HfZr2TiO8 [P2], P2 order with 25% unlike pairs / PBEsol+U / energy relative to the C222 order with 100% unlike pairs 0.915 meV/atom